Calculated properties

CCSD(T)//ωB97X-D3(BJ) run on the gas-phase ion-pair formation e⁻ + SiCpF3 → SiF3⁻ + Cp⁺ + e⁻ (remark: not checked against measurements) finished: 0 K thermochemical limit for the reaction = 9.56 eV